r2SCAN shifted to the HSE06 gap gives K3CaHAs2O8 (C2/m) a refractive index at long wavelengths of 1.62, an electronic permittivity of 2.62, a refractive index at 589 nm of 1.63, a birefringence at long wavelengths of 0.031, a birefringence at 589 nm of 0.032 and a Abbe number of 59.
r2SCAN shifted to the HSE06 gap+SOC predicts that Mg2PoS (I-42d) has a refractive index at long wavelengths of 2.33, an electronic permittivity of 5.45, a refractive index at 589 nm of 2.58, a birefringence at long wavelengths of 0.004, a birefringence at 589 nm of 0.051 and an onset of direct absorption at 1 per μm of 2.15 eV.
r2SCAN shifted to the HSE06 gap+SOC predicts that Bi6WO12 (R-3) has a refractive index at long wavelengths of 2.46, an electronic permittivity of 6.06, a refractive index at 589 nm of 2.61, a birefringence at long wavelengths of 0.010, a birefringence at 589 nm of 0.023 and a Abbe number of 12.
r2SCAN shifted to the HSE06 gap predicts that WMn2P12 (C2/c) has a refractive index at long wavelengths of 4.15, an electronic permittivity of 17.2, a refractive index at 589 nm of 4.78, a birefringence at long wavelengths of 0.082, a birefringence at 589 nm of 0.316 and an onset of direct absorption at 1 per μm of 1.07 eV.